Formula, Case, Functional, Remark, ¹¹⁵In quadrupolar coupling constant C_Q [MHz]
amorphous InGaZnO4, "In atom (bonded to 6 O; 3.52 Å from the defect) at an O vacancy (charge +2; the missing O was bonded to 3 In and 1 Zn; nearest metals In at 2.2 Å, Zn at 2.3 Å, In at 2.4 Å, In at 2.6 Å and Ga at 3.1 Å)", LAK on r2SCAN geometries, "such values missed their lab check, which had only other elements; a learned potential made the glass", -161